crystal; space group; system; functional; remark; result
V_N defect in the interface region of SiO2 on GaN(1-100); -; 3.3 Å into the GaN from interface 1, total charge +1, reaction: the N vacancy + H2 → 2 H on its cations; HSE; "one path at one site in one model; not checked against measurements"; "forward barrier height 0.19 eV; backward barrier 1.19 eV; ΔE_rxn -0.99 eV"
polar orthorhombic ZrO2 (No. 29) with 3.12% of the anions replaced by C and 3.12% of the O sites vacant to balance charge; -; stress-free Zr32C2O60 cell, monodomain, 1 = long axis, 3 = polarization direction with fluorite as the nonpolar reference; r²SCAN; not checked against measurements; "piezoelectric modulus e33 -0.69 C m⁻²; piezoelectric modulus e31 -1.00 C m⁻²; piezoelectric modulus e32 -1.27 C m⁻²; piezoelectric modulus e15 -0.08 C m⁻²; piezoelectric modulus e24 0.90 C m⁻²"
subsurface interstitial N under the Al/Ir-terminated IrAl(110) surface; -; the most weakly bound atom of an adsorbed layer of 5.9 N atoms/nm² (3 per cell), with the others left on the surface, most stable site 2.15 to 4.3 Å deep; rev-vdW-DF2; "this method missed its lab check on pure metals; the layer reconstructs the surface, and other reconstructions may be lower; a whole plane shifted sideways, so it may depend on the slab's size; reference state: metastable, as a structure with two adatoms bonded lies lower"; energy with respect to surface-adsorbed N 2.38 eV
alpha-Ga2O3; -; substitutional Co on the Ga site (Co_{Ga}); DD-RSH-CAM; this method missed its lab check on levels; "zero-phonon transition energy for hole capture by the q = -1 defect 3.30 eV; Franck-Condon shift dFC for capture of a hole by a center of charge -1 1.15 eV; ⟨ħω⟩ (h⁺ capture, initial q = -1) 72 meV; lower-bound estimate of the Huang–Rhys parameter S for hole trapping in charge state -1 16.0; classical NMP hole-capture barrier (initial charge state -1) 1.00 eV; peak emission energy Eem for hole capture at charge -1 (if radiative) 2.15 eV"
bond scission in CH2N* yielding HCN* + H* on Si-terminated Mo3Si(110) after adsorption of an additional 17.7 Si atoms nm⁻²; -; slab cell with a surface area of 1.35 nm²; r2SCAN+rVV10//rev-vdW-DF2; "the same calculation in rev-vdW-DF2 missed its lab check on clean surfaces' barriers; the surface itself rearranges; the layer rearranges into a higher form than its reference, and a lower one may exist; the search may have missed a lower arrangement of the layer"; energy barrier for the surface reaction from the adsorbed initial state 1.44 eV
gaseous WF2(NH2); -; name: amidodifluorotungsten; binary-encounter-Bethe (BEB) theory on G0W0 levels//ωB97X-D3(BJ); "not checked against measurements; a ground state's spin is unsure"; "peak electron-impact total ionization cross section (TICS) 10.8 Å²; electron energy at the peak of the ionisation cross section 82 eV"
Zn at the coherent Ir(111)/Ru(0001) interface; -; replacing one Ir atom 1.1 Å from the interface, one solute per 0.77 nm², 1:1 commensurate surface cells, twist angle 0°, in-plane strains of 0.5% and 0.5% in Ru; r²SCAN; "not checked against measurements; an idealized interface, with no sites tried inside the Ru"; ΔE_seg (bulk Ir substitutional reference, negative = exothermic segregation) 0.38 eV
gas-phase dissociative ionization e⁻ + GeH3(OtBu) → GeH3 + OtBu⁺ (rearranged) + 2 e⁻; -; -; CCSD(T)//ωB97X-D3(BJ); not checked against measurements; thermochemical reaction threshold ΔE(0 K) 9.76 eV
Si; Fd-3m; interstitial Na at the perfect screw dislocation, Burgers vector 1/2⟨110⟩, line along ⟨110⟩, core structure: glide set, reconstructed with a double period, one defect per 15.4 Å of line; r²SCAN; "this method missed its lab check; the clean core has a lower form, which was corrected for"; "defect–dislocation binding energy at EF = EV + 0.21 eV, positive for attraction 1.37 eV; defect–dislocation binding energy at EF = EV + 0.57 eV, positive for attraction 1.37 eV"
orthorhombic Sb2Se3; -; substitutional B on the Se site (B_{Se}), 4c Wyckoff site, 5 Sb neighbors at an average of 3.00 Å, chemical potentials referenced to the elemental phases (Δμi = 0); HSE; "a lower state may be missing; an unsure finite-size correction; not checked against measurements"; formation energy E_f of the defect with charge +5 for a Fermi level at the top of the valence band -1.16 eV
C; Fd-3m; substitutional Mg dopant next to a substitutional Sn dopant (Mg_{C}–Sn_{C}), charge -1, spin 1/2, about C1 symmetry, nucleus: Sn with 6 C at 1.99 to 2.31 Å and 1 Mg at 2.30 Å, part of the defect, 3.47 Å from the atom with the most spin; DD-PBE0 on HSE06 geometries; the isotropic part lacks core polarization; "isotropic component of the tin-119 hyperfine tensor -70.3 MHz; anisotropic ¹¹⁹Sn hyperfine coupling constant b (A∥ = a + 2b) -7.71 MHz"
alpha-quartz O2Si; P3_221; substitutional B on the Si site next to substitutional P on the Si site (B_{Si}–P_{Si}), μ_tot(q = -1) = 1 μB, μ_tot(q = -2) = 0 μB, q = -1 in a metastable atomic configuration; HSE; "one charge is never the lowest (negative U); the pair isn't bound at some charges"; "mass-weighted displacement ΔQ between charge states -1 and -2 7.74 amu^½ Å; max. atomic displacement, -1/-2 1.32 Å"
gas-phase addition Mo((CH3)3CN)2Cl2 + NH3 → Mo((CH3)3CNH)((CH3)3CN)(NH2)Cl2; -; -; transition-state theory with Eckart tunneling on ωB97M-V//ωB97X-D3(BJ); "not checked against measurements; may be far slower at low pressure"; "log10 of the high-pressure-limit rate constant (cm³ molecule⁻¹ s⁻¹) at 100 °C -25.3; log10 of the high-pressure-limit rate constant (cm³ molecule⁻¹ s⁻¹) at 200 °C -23.1; log10 of the high-pressure-limit rate constant (cm³ molecule⁻¹ s⁻¹) at 300 °C -21.5; log10 of the high-pressure-limit rate constant (cm³ molecule⁻¹ s⁻¹) at 400 °C -20.4"
subsurface N interstitial in Ti5Si3(0001) (Si/Ti termination); -; N: 2.1 at./nm², strongest-binding site ≤ 2.15 Å deep; r2SCAN+rVV10 on rescaled rev-vdW-DF2 geometries; "the same calculation in rev-vdW-DF2 missed its lab check on pure metals; the slab may have a lower magnetic state"; "E_abs(N) vs. NH3(g) − 3/2 H2(g) (exothermic if < 0) -3.48 eV; energy with respect to surface-adsorbed N -1.79 eV"
the reaction Ni(CH2CHCH2)2* → Ni(CH2CHCH2)(CH2CHCH)* + H* on Al/Ni-terminated NiAl(110) precovered with 12.8 Al per nm²; -; 0.94 nm² cell; rev-vdW-DF2; "this method missed its lab check on clean surfaces' barriers; the surface itself rearranges; it binds differently on the clean surface"; difference in gas-referenced transition-state energy between the covered and clean surfaces (covered − clean) -0.70 eV
In-Ga-Zn oxide (amorphous, 1:2:1 metal atomic ratio); -; "O atom (bonded to 1 In and 2 Ga; 3.17 Å from the defect) at an O vacancy (charge 0; the missing O was bonded to 1 In and 2 Ga; nearest metals Ga at 1.6 Å, Ga at 1.6 Å, In at 2.9 Å, Ga at 3.1 Å and Zn at 3.1 Å)"; r²SCAN; "such values missed their lab check; a learned potential made the glass"; "nuclear quadrupole coupling constant C_Q of ¹⁷O 5.83 MHz; electric field gradient asymmetry parameter 0.51"